Simulation summary

* Na4Ga3Ge3O12Cl (P-43n): r2SCAN strongest infrared line 779 cm-1, strongest infrared line's intensity 4976 km/mol, total infrared intensity 10344 km/mol, highest polar longitudinal frequency 854 cm-1
* monoclinic CaAgGe<sub>2</sub>O<sub>6</sub> (#15): r2SCAN and HSE06 strongest infrared line 738 cm-1, strongest infrared line's intensity 1597 km/mol, total infrared intensity 6499 km/mol, highest polar longitudinal frequency 875 cm-1